Formula & System & Method & Remark & Result \\
\hline
amorphous-phase InGaZnO₄ & O atom (bonded to 2 In and 1 Ga; 2.79 Å from the defect) at an O vacancy (charge 0; the missing O was bonded to 2 Ga and 1 Zn; nearest metals Ga at 1.4 Å, Ga at 1.5 Å, Zn at 2.8 Å, In at 2.9 Å and In at 3.4 Å) & r2SCAN meta-GGA & such values missed their lab check; a learned potential made the glass; includes a lasting rearrangement of the glass & quadrupole coupling C_Q of ¹⁷O 4.93 MHz; field-gradient asymmetry η 0.32 \\
a-InGaO (In:Ga = 1:1) & O atom (bonded to 2 In and 1 Ga at 1.85 to 2.15 Å) (the higher in coupling of 2 such), defect-free, quenched sample 4 & HSE06 on r2SCAN geometries & such values missed their lab check; a learned potential made the glass & quadrupole coupling C_Q of ¹⁷O 5.44 MHz \\
amorphous multicomponent oxide with In, Ga and Zn cations in a mole ratio of 5:1:3 & O atom (bonded to 1 Ga and 2 Zn; 2.59 Å from the defect) at interstitial H (charge -1; as H on metal; nearest metals Zn at 1.7 Å, In at 1.8 Å, Zn at 2.6 Å, Zn at 3.1 Å and Ga at 3.2 Å) & r2SCAN meta-GGA & such values missed their lab check; a learned potential made the glass; usually not the lowest form at this charge & quadrupole coupling C_Q of ¹⁷O 3.68 MHz; field-gradient asymmetry η 0.42 \\
amorphous multicomponent oxide with In, Ga and Zn cations in a mole ratio of 4:1:1 & O atom (bonded to 3 In and 1 Zn at 1.96 to 2.22 Å), defect-free, quenched sample 2 & r2SCAN with semicore states & such values missed their lab check; a learned potential made the glass & quadrupole coupling C_Q of ¹⁷O 1.79 MHz \\